DD-r²SCANH predicts that strontium peroxide (SrO2) [Pnma, orthorhombic] (biaxially strained by +1% in the (010) plane) has a theoretical smallest direct gap of 6.718 eV.

GGA-PBEsol predicts that Sc2AgGa2 [P4/mbm, tetragonal] has a volume of 18.4 Å³ per atom.